DFT results

Compound; Symmetry; System; Functional; Result; experiment
La2TiGaO6; P4/mmm, #123; -; MACE-MPA-0 (machine-learned potential); formation energy from the elements -3.1 eV/atom; -
In5Ga3P3Sb5; Pm, #6; (100) plane strained biaxially by +1.2%; LDA; calculated electronic band gap 0.0 eV; -
YPdCd; F-43m, #216; -; PET-MAD-S 1.6 (machine-learned potential); bulk modulus 66 GPa; -
K2TaNbO6; P4/mmm, #123; -; PET-MAD-S 1.6 (machine-learned potential); softest optical mode frequency at q = 0 (negative if unstable) -186.5 cm-1; -
GaVCSi; P3m1, #156; -; vdW-DF-cx; "density of states within about 0.2 eV of the Fermi energy 0.638 states/eV per atom; mean Fermi velocity ⟨vF⟩ 2.675 10⁵ m/s; spin polarization P close to the Fermi level 33.71 %; max. atomic spin moment ms 0.421 Bohr magnetons"; -
Sn4S5SeTe2; Cm; +4.5% biaxial strain in the (010) plane; GGA-PBEsol; "unit-cell parameter a 13.82 Å; unit-cell edge length b 7.181 Å; unit-cell edge length c 8.171 Å; calculated density 4.874 g/cc; mean NN distance 2.648 Å; smallest first-neighbour distance of selenium 2.682 Å"; -
SnSSe; P3m1, #156; -; PBE+D3(BJ); density of states within about 0.4 eV of the Fermi energy 0.390 states/eV per atom; -
Ru2Ir2Co; R3m, #160; uniaxially strained by +1.5% along [0001]; GGA-PBEsol; net magnetization 0.3 μB/atom; -
InGaSb2; P3m1, #156; -; GGA-PBEsol; "unit-cell parameter a 4.454 Å; unit-cell edge length c 7.351 Å; calculated density 5.628 g/cc; mean NN distance 2.698 Å; smallest first-neighbour distance of gallium 2.658 Å; maximum first-shell bond length around gallium 2.700 Å"; -
HfS2; -; sheet; LDA; ionization energy 6.4 eV; -
RuSi; F-43m, #216; -; GGA-PBE; V/N 19 Å³ per atom; -
ScPb2TaO6; Pmm2, #25; uniaxially strained by -3% along [100]; GGA-PBE; V/N 14 Å³ per atom; -
wurtzite BAs; P63mc; +2% biaxial strain in the (0001) plane; HSE06@PBE; calculated Eg (direct) 2.355 eV; unstrained BAs (F-43m): smallest direct gap = 4.12 eV (298 K, ellipsometry)
Cd2SSe; P3m1, #156; -; PBEsol+D3(BJ); V/N 26 Å³ per atom; -
In4Al2P3Sb3; P3m1, #156; uniaxially strained by +0.75% along [0001]; GGA-PBE; V/N 30 Å³ per atom; -
SnGeSi; Cm, #8; -; MACE-MPA-0 (machine-learned potential); V/N 26 Å³ per atom; -